First-principles data

a-SiO2 (4.1 OH/nm²), reaction O-H* + MoCl5 → O-MoCl4* + HCl at a full inhibitor layer of bis(dimethylamino)dimethylsilane (bound by SiMe2(NMe2)2 + H* → SiC4H12N* + C2H7N; 2.1 per nm²), less one molecule per cell,, 1.45 nm² periodic slab, gas held at 10 Pa; transition-state theory on r²SCAN+rVV10 (remark: not checked against measurements; one patch of a glass that a learned potential made; the reference layer relaxed to a lower form; the slab has a lower form; with estimated vibrations); common logarithm of k_des in s⁻¹ for the volatile product at 400 °C: 12.8; log10 of the reactive sticking probability at 400 °C: -4.8
amorphous Si3N4 with surface densities of 4.3 NH2 and 4.3 NH per nm², reaction [C5H7O2]* + Mo(cht)(CO)3 → [C5H7O2]Mo(cht)(CO)2* + CO (Mo(cht)(CO)3 = tricarbonyl(cycloheptatriene)molybdenum) at a full inhibitor layer of acetylacetone (enol) (bound by Hacac + NH2* → C5H7O2* + NH3; 3.4 per nm²), 1.16 nm² periodic slab, gas held at 10 Pa; transition-state theory on optB88-vdW//r²SCAN+rVV10 (remark: not checked against measurements; its edge-sharing tetrahedra may be unusually reactive; one patch of a glass that a learned potential made; the slab has a lower form; with estimated vibrations); common logarithm of k_des in s⁻¹ for the volatile product at 250 °C: 12.4